Computed values

Within rev-vdW-DF2, Ru_3 cluster on monolayer MoTe$_2$ (putative global minimum, unreacted with the surface) (remark: the same calculation in r2SCAN+rVV10 missed its lab check; rests on an intact structure that is metastable against reacting with the surface) is found to have an energy per atom relative to the bulk metal of 3.31 eV and a per-atom atomisation energy of the adsorbed cluster into gas-phase atoms, leaving the clean slab of 3.85 eV.